First-principles data

Task: estimate the rev-vdW-DF2 result for a sheet of GeC (two layers, parallel, C over a hollow).
Answer: bilayer binding energy 0.303 J/m2

Task: estimate the r2SCAN+rVV10 result for an atomically thin sheet of SbGaSe2S (bilayer, parallel stacking, Se over Se) (remark: doubtful: it includes the strain energy of another functional's geometry).
Answer: bilayer binding energy 0.267 J/m2